First-principles data

compound; space group; functional; result
tetragonal Na2PtBr4; P4/mmm, tetragonal; rev-vdW-DF2; mean atomic volume 28.1 Å³ per atom
tetragonal SbBO4; I-4, tetragonal; r2SCAN; "largest principal effective mass of holes 6.34 m0; separation ΔE between the top valence band and the next lower band at the hole band edge 0.29 eV; minimum direct CB1–CB2 splitting near the CBM 4.21 eV; minimum splitting between the top two valence bands near the VBM 0.00 eV"